Simulation summary

| formula | system | theory | remark | avg. bond distance for Gd [angstrom] | d_min of Gd bonds [angstrom] | Gd effective coordination number | maximum displacement d_max of Gd from its ideal site [angstrom] | avg. bond distance for Ti [angstrom] | d_min of Ti bonds [angstrom] |
|---|---|---|---|---|---|---|---|---|---|
| rutile TiO2 supercell (12 formula units) containing 1 oxygen vacancy and 2 Gd substituting for Ti | most stable arrangement identified, P1 cell fully relaxed at 0 GPa | r2SCAN+rVV10 | not checked against measurements; the rutile cell is partly reconstructed; the rutile cell can't hold a distortion that may lower it | 2.282 | 2.203 | 6.3 | 0.49 | 1.917 | 1.747 |